First-principles data

We ran PBE0-D3(BJ) on gaseous AlH3(NHMe2) and found that its electric dipole moment is 5.30 D, its energy of the highest-lying occupied molecular orbital is -7.36 eV, its theoretical energy difference between the LUMO and the HOMO is 6.79 eV, its zero-point energy (ZPE) is 304.9 kJ/mol, its S°_298 is 334 J/(mol K) and its harmonic vibrational frequency of the most intense IR band is 1827 cm^-1.

When the reaction PH3(g) + H* → PH2* + H2(g) (exchange with a surface group; the two bonds swap partners) at a surface Si atom on H-covered Si(110) (1.25 nm² cell) is calculated with HSE06-D3(BJ)//r²SCAN+rVV10 (remark: not checked against measurements), the activation barrier from the adsorbed state is 2.19 eV, the transition state energy with respect to the isolated reactants is 1.99 eV, the activation energy of the reverse reaction starting from the adsorbed products is 2.30 eV and the ΔE‡_overall, largest rise from any state to a subsequent one, desorption step included is 2.19 eV.

When W impurity in dititanium nitride in No. 136 (chemical potentials bounded by the elemental phases or spontaneous vacancy formation, competing compounds not considered) is calculated with RPBE on r²SCAN geometries (remark: not checked against measurements), the activation energy for interstitial diffusion at equilibrium under Ti-rich conditions, referenced to the most stable site is 5.44 eV and the activation energy for interstitial diffusion at equilibrium under N-rich conditions, referenced to the most stable site is 7.21 eV.

When a Si atom (in SiH; bonded to H, and to 3 Rh of the surface) of reacted SiH4 (split into SiH (on Rh) and 3 × H (on Rh)) on Rh(111) (clean surface) (surface coverage 1.01 nm⁻²) is calculated with r²SCAN ΔSCF on r²SCAN+rVV10 geometries (remark: not checked against measurements; other products may be lower), the Si 2p3/2 binding energy shift relative to Si bonded to 4 H in gas-phase SiH4, with the work function of the adsorbate-free surface added is -2.87 eV, the Si 2p3/2 binding-energy shift excluding final-state relaxation, with the pre-adsorption surface work function added (reference: Si bonded to 4 H in gas-phase SiH4) is 1.17 eV and the relaxation contribution to the Si 2p3/2 chemical shift relative to Si bonded to 4 H in the free SiH4 molecule, after addition of the adsorbate-free substrate's work function is -4.04 eV.

We ran r²SCAN+rVV10 on bis(2,4-dimethylpentadienyl)ruthenium adsorbed on bare W(110) (1.13 nm² cell) (remark: crowded by its periodic images; the adsorbed molecule has a nearly broken bond) and found that its closest Ru···W contact, Ru of the molecule to W of the surface is 2.57 Å, its closest C···W contact, C of the molecule to W of the surface is 2.17 Å, its closest H···W contact, H of the molecule to W of the surface is 1.95 Å, its maximum Ru-C bond strain in the molecule on adsorption is 84 % and its Bader charge of the adsorbate is -2.98 e.

We ran non-spin-polarized r²SCAN+rVV10//rev-vdW-DF2 on the reaction SiH2Br* → SiHBr* + H* on TiSi(210) (remark: the same calculation in rev-vdW-DF2 missed its lab check; these minima needn't be the lowest) and found that its E_TS − E_min, with min the local minimum just before the transition state is 0.242 eV and its reverse barrier from the local minimum just after the transition state is 0.133 eV.

We ran r²SCAN+rVV10 on wurtzite AlN containing 6.25 at.% boron relative to total cations (zero pressure, one Al45B3N48 SQS, single-domain state) and found that its clamped-ion e33 is -0.45 C/m2, its internal-strain part of the piezoelectric stress constant e33 is 1.87 C/m2 and its frozen-ion elastic constant C33 is 490 GPa.

When the point defect Be_C in carbon in No. 227 (1E20 defects/cc, defect charge -2, free-carrier scattering off) is calculated with PBEsol (partly with r²SCAN force constants) + T-matrix and Boltzmann transport (remark: the same calculation in r2SCAN missed its lab check on dopants that give free carriers; from a small supercell, whose images affect the defect strongly), the average rate of phonon scattering by defects at 4 THz from bond-stiffness changes alone is 0.060 ns⁻¹, the average rate of phonon scattering by defects at 6 THz from bond-stiffness changes alone is 0.31 ns⁻¹, the average rate of phonon scattering by defects at 8 THz from bond-stiffness changes alone is 1.1 ns⁻¹, the average rate of phonon scattering by defects at 12 THz from bond-stiffness changes alone is 8.2 ns⁻¹, the average rate of phonon scattering by defects at 16 THz from bond-stiffness changes alone is 80 ns⁻¹ and the average rate of phonon scattering by defects at 24 THz from bond-stiffness changes alone is 65 ns⁻¹.

We ran r²SCAN-D4/SMD//B3LYP-D4 on the formation of SiF3(NH2) and Si(OH)4 from H2O and Si(OH)3(NHSiF3) in aqueous solution (1 mol dm⁻³ in pure water, undissociated forms, no explicit solvent) (remark: checked against only a few measurements) and found that its Gibbs free energy of reaction at 25 °C is -46.8 kJ/mol.

When a surface Al atom (bonded to 3 O; 0.5 Å below the surface's top heavy atom) of bare a-Al2O3 is calculated with r²SCAN ΔSCF on r²SCAN+rVV10 geometries (remark: one small patch, and a learned potential made the glass; its calibration, in a metal, may not carry over), the aluminum 2p3/2 ionisation energy referred to the vacuum level and calibrated against one measured line is 79.98 eV.

We ran one-shot HSE06 on r²SCAN+rVV10 orbitals and geometries on an isolated slab with 5 metal-atom layers built from bulk ferroelectric Pca21 ZrO2 in the (111) orientation (polar axis: c, adsorbed H2O: 5 per face, cell area: 46 Å²) (remark: not checked against measurements; some molecules are loosely bound and turn easily; sensitive to the arrangement of H; the k-mesh can miss a band edge) and found that its ionization energy (IE) of the surface toward which the polarization points is 5.64 eV, its ionisation potential at the negatively polarised face is 7.70 eV, its E_ea (positively polarised face) is 0.98 eV, its electron affinity χ of the negatively poled surface is 3.04 eV and its theoretical E_g (counting any surface states) is 4.66 eV.

We ran optB88-vdW//r²SCAN+rVV10 on phenol adsorbed on methyl-functionalized amorphous SiO2 (model of SiOCH) with 2.8 Si-CH3/nm² and 1.4 OH/nm² (simulation cell cross-section 1.45 nm²) (remark: not checked against measurements; one patch of a glass that a learned potential made; the slab may have a lower form) and found that its molecular adsorption energy, E(surface + molecule) − E(surface) − E(molecule) is -1.02 eV.

We ran PBEsol ΔSCF on r²SCAN+rVV10 geometries on a Br atom (bonded to H, and to Ti of the surface) of intact adsorbed HBr on clean C54 TiSi2(001) surface (surface coverage 0.64 nm⁻²) (remark: not checked against measurements; the thin slab distorts; the surface is metastable, as it has a lower form; at best metastable, as a reacted form is lower) and found that its Br 3d5/2 binding energy shift relative to Br bonded to H in gas-phase HBr (work function of the adsorbate-free surface added) is -2.47 eV.

We ran r²SCAN+rVV10 on a rearranged form of bare β-Ga2O3(010), after replacing 10.2 O per nm² by S (1.37 nm^2 surface supercell) (remark: a rebuilt layer, which a real surface needn't reach) and found that its average Bader charge, before surface modification, on surface Ga atoms that receive 1 added S is 1.97 e, its average Bader charge on surface Ga atoms with 1 added S, after surface modification is 1.84 e, its starting mean length of the surviving Ga–O back bonds at surface Ga to which 1 added S will be bonded is 1.936 Å and its mean Ga–O back-bond length after modification, intact back bonds of surface Ga bonded to 1 added S is 1.927 Å.

We ran r²SCAN+rVV10//rev-vdW-DF2 on the reaction MoHCp(CO)3* + H* → MoH(CO)3* + CpH* on Mo(110) (remark: this method puts whole depositions too far uphill) and found that its ΔE_rxn (species adsorbed separately) is 0.38 eV.

When a Ga dangling bond (backed by three N) near the interface of SiO2 on the polar faces of GaN (0.7 Å into the GaN from interface 1, the Ga face, (0001), of GaN against SiO2, total charge 0, reaction: among the atoms of Ga• + HCl, a step that breaks O-H and forms Ga-Cl) is calculated with HSE06 hybrid DFT (remark: one path at one site in one model; a more direct path may be much lower; an end point may not be fully relaxed; the end is hardly a minimum; the products have a lower arrangement; not checked against measurements), the activation energy of the reverse reaction is 0.01 eV.